First-principles data

Formula; Space group; Theory; Computed Eg [eV]
orthorhombic Cl5O7Ta4; Pmmm, #47; DFT-HSE06; 1.74